Calculated properties

We ran the study of adsorption in HSE06 (starting from r2SCAN's structures) on the Mo$_{3}$Au$_{2}$N$_{2}$(0001) surface in P6$_{3}$/mmc, hexagonal and found that its E$_{ads}$ of CO (HSE06) is -0.23 eV.